DFT results

Task: estimate the GGA-PBEsol result for Fe3Pd2Pt2Ni (#129) (superlattice with 2/2 periodicity).
Answer: theoretical bandgap 0.0 eV

Q: What does HISS give for NiPtGe4 (P21212) (2 + 2 superlattice)?
A: The theoretical bandgap is 0.0 eV.

Task: estimate the N12 result for Nb2Co2In (#127).
Answer: theoretical bandgap 0.0 eV

Q: What does r2SCANh give for ordered Mo0.75W0.25SSe (#6)?
A: The theoretical bandgap is 1.5 eV.

Task: estimate the HSE result for SrPtSnSiGe (#99) (superlattice with 2/2 periodicity).
Answer: theoretical bandgap 0.0 eV

Task: estimate the PBE0 result for CsAuHgTe2 (#67).
Answer: theoretical bandgap 2.1 eV

Q: What does LAK give for MgHfZr (#10) (superlattice with 1/1 periodicity)?
A: The theoretical bandgap is 0.0 eV.

Task: estimate the HSE result for ordered GaSb0.5As0.5 (#156) (superlattice with 3/3 periodicity).
Answer: theoretical bandgap 0.0 eV
Measurements on GaSb0.5As0.5 (alloy, F-43m) find a band gap of 0.81 eV.

Task: estimate the GGA-PBEsol result for Pd3Al (#221).
Answer: theoretical bandgap 0.0 eV

Q: What does rVV10 give for Nb2S (P4/nmm)?
A: The theoretical bandgap is 0.0 eV.

Q: What does HSE06+D3(BJ) give for a sheet of InSb2Se (two layers, parallel, Sb over In)?
A: The theoretical bandgap is 0.0 eV.

Q: What does HSE give for In2Au4BiSb (#38) (superlattice with 2/2 periodicity)?
A: The theoretical bandgap is 0.0 eV.

Task: estimate the HSE result for Ca3MgN (#221).
Answer: theoretical bandgap 0.0 eV

Task: estimate the r²SCAN result for SbRh3 (#221).
Answer: theoretical bandgap 0.0 eV

Task: estimate the GGA-PBEsol result for MnNi4Cu3 (#123).
Answer: theoretical bandgap 0.0 eV

Q: What does r²SCAN give for Ba3PtAu8 (R-3m)?
A: The theoretical bandgap is 0.0 eV.